Computed values

According to LAK on r²SCAN geometries, an O atom (bonded to 3 Ga; 3.10 Å from the defect) at an O vacancy (charge +2; the missing O was bonded to 3 Ga; nearest metals Ga at 2.2 Å, Ga at 2.5 Å, Ga at 2.5 Å, Ga at 3.0 Å and Ga at 3.6 Å) in amorphous-phase Ga2O3 (remark: such values missed their lab check; a learned potential made the glass) has a ¹⁷O quadrupolar coupling constant C_Q of 4.20 MHz.

According to B3LYP-D4/C-PCM, the third transition state in the aqueous cleavage of the Si-O bond of SiF3-OSi(OH)3 (a cluster model of SiO2) by acid hydrolysis with H3O⁺ (4 further explicit waters, etchant at 1 mol/L, associative path; at this point: H transfer) has a length of the Si–O bond to the leaving group of 1.835 Å and an unsigned wavenumber of the imaginary mode of 420 cm⁻¹.

According to r²SCAN+rVV10, the reaction ZnEt2 → ZnEt* + Et* (dissociative adsorption) on monolayer h-BN (simulation box cross-sectional area: 1.35 nm2) has a final-state Zn–N bond length (new bond) of 2.00 Å and a final-state C–B bond length (new bond) of 1.67 Å.

At the r²SCAN ΔSCF on r²SCAN+rVV10 geometries level, a Mo atom (bonded to 4 N, and to O and Ru of the surface) of intact adsorbed Mo(NtBu)2(NMe2)2 on Ru(0001) surface with a 1/4 ML p(2×2) oxygen adlayer in hcp hollow sites (at a coverage of 0.57/nm²) (remark: not checked against measurements; less sure for a transition metal in a compound) shows a core-level Mo 3d5/2 binding-energy shift (relative to Mo bonded to 4 N in gaseous Mo(NtBu)2(NMe2)2, after adding the adsorbate-free surface's work function) of -0.59 eV, an initial-state part of the Mo 3d5/2 shift (relative to Mo bonded to 4 N in gaseous Mo(NtBu)2(NMe2)2, after adding the adsorbate-free surface's work function) of 2.40 eV and a final-state (screening) part of the Mo 3d5/2 shift (relative to Mo bonded to 4 N in gaseous Mo(NtBu)2(NMe2)2, after adding the adsorbate-free surface's work function) of -2.99 eV.

At the DFT (r2SCAN) level, cleavage through a sheet of In on Cu sites in the (100) plane of Cu in Fm-3m (3.92 In per nm² or 1 per 4 primitive cells of the plane, neutral cell, cut between atomic planes 1.79 Å apart, with In on the relaxed surface after cleaving) shows a vacuum work function (of the face with In) of 4.43 eV.

At the DFT (r2SCAN) level, the complex formed by hydrogen in an interstitial position and lanthanum-site silicon in hexagonal La2O3 (q = -2, point group C1) (remark: the structure may be metastable in r2SCAN) shows an average distance between the defect H atom and 2 neighboring La atoms of 2.480 Å, an average distance between the defect Si atom and 2 neighboring O atoms of 1.716 Å and a net μ_spin of 0 Bohr magnetons.

At the DFT (r2SCAN) level, an Sb atom dissolved interstitially in amorphous Ir45Ta55 (atom relaxed after insertion at the largest voids, unweighted mean over sites) (remark: this method missed its lab check; a learned potential made the glass; single hops understate the barrier to diffusion) shows a lowest barrier for a single hop of 1.62 eV.

According to CCSD(T)//ωB97X-D3(BJ), the gas-phase dissociative ionization e⁻ + MoO2Cl2(AsH3) → MoO2Cl(AsH3) + Cl⁺ + 2 e⁻ (remark: not checked against measurements; some of this molecule's thresholds have a large triples correction) has a thermodynamic threshold energy at 0 K of 16.33 eV.

At the HISS level, a vacant O site with 2 N occupying 2 adjacent O sites, near the amorphous SiO2/amorphous InGaZnO4 interface (0.3 Å into the a-SiO2 from interface 1) (remark: one site in one model; a nearby site is lower; a lower state of another sort isn't counted; involves a charge at which two N have bonded as N2 or its anion; the defect moves or rebonds away from this site; includes a wider rearrangement of the stack; an unsure charge correction; not checked against measurements) shows an E_pass (N2 and O2 molecular references, < 0 if exothermic) at EF = E_midgap of amorphous InGaZnO4 of 5.89 eV.

At the PBEsol + non-self-consistent spin-orbit coupling on rescaled r²SCAN geometries level, a free-standing 0.59 nm diameter [111] nanowire of Mo3Si in Pm-3n (wire stoichiometry Mo12Si4, 16 atoms in the 1D unit cell, temperature 300 K, axial current flow) (remark: not checked against measurements; functionals differ widely on its moments; gapped, so only thermal carriers conduct and the value is very unsure) shows a ballistic conductance of 0.171 G₀, a ballistic conductance per unit cross-sectional area of 0.0486 ×10¹⁵ S/m², a ballistic conductance per unit area relative to bulk of 0.0635 and a conductivity relative to bulk at the same constant relaxation time of 0.0043.

At the HSE06 on r²SCAN geometries level, an O atom (bonded to 3 In and 1 Zn at 1.97 to 2.22 Å) in amorphous InZnO_x (In/Zn = 1/1) (quenched sample no. 7, free of defects) (remark: such values missed their lab check; a learned potential made the glass) shows a ¹⁷O quadrupolar coupling constant C_Q of -2.59 MHz.

According to DFT (r2SCAN), an O atom (bonded to 1 Ga and 3 Zn; 2.99 Å from the defect) at an O vacancy holding two H (charge 0; as two H on metals; the missing O was bonded to 1 Ga and 3 Zn; nearest metals Ga at 1.7 Å, Zn at 2.2 Å, Zn at 2.4 Å, Zn at 2.5 Å and Zn at 3.3 Å) in amorphous GaZnO_x (Ga/Zn = 1/2) (remark: such values missed their lab check; a learned potential made the glass; includes a lasting rearrangement of the glass) has a ¹⁷O quadrupolar coupling constant C_Q of -3.66 MHz and an EFG tensor asymmetry of 0.45.